{"compound": "a-Si0.79Al0.21O1.263N0.421", "method": "r²SCAN with HSE06's shift", "remark": "a learned potential made the glass", "calculated E_Tauc [eV]": 5.75, "RI at 633 nm": 1.628}
{"compound": "amorphous 84HfO2–16TiO2 (mol%)", "method": "r²SCAN with HSE06's shift", "remark": "a learned potential made the glass", "calculated E_Tauc [eV]": 4.34, "RI at 633 nm": 2.143}